First-principles data

HSE06 on r2SCAN+rVV10 geometries predicts that wurtzite AlN with Zn on 25% of the cation sites and W on 8.33% of the cation sites (stress-free, one quasi-random Al32Zn12W4N48 cell, uniform polarization reversal through the layered hexagonal structure) (remark: a structure wasn't relaxed in its final electronic state; an electronic state is unsure; a structure has almost no gap, so the k-mesh may be too coarse) has a calculated Eg (at the transition state) of 0.00 eV.